Calculated properties

We ran PET-OMAD-S (machine-learned potential) on SnZnTe2 (space group R-3m) and found that its E_f is -0.23 eV/atom.